{"compound": "Cd2At3Br", "space_group": "Pmm2", "method": "r2SCAN+rVV10", "density-of-states mass m_d* for holes [m₀]": 2.6, "N_v at 300 K [cm⁻³]": 1.1e+20, "energy separation between the two highest valence bands [eV]": 0.07}
{"compound": "As2SeS2", "space_group": "P21/c", "method": "r2SCAN+rVV10", "density-of-states mass m_d* for holes [m₀]": 1.1, "N_v at 300 K [cm⁻³]": 2.8e+19, "energy separation between the two highest valence bands [eV]": 0.14}